Simulation summary

| Compound | Symmetry | Theory | Bulk modulus K [GPa] |
|---|---|---|---|
| cubic lithium hafnium rhodium germanide (LiHfRhGe) | F4̄3m, #216 | DFT (LDA) | 166 |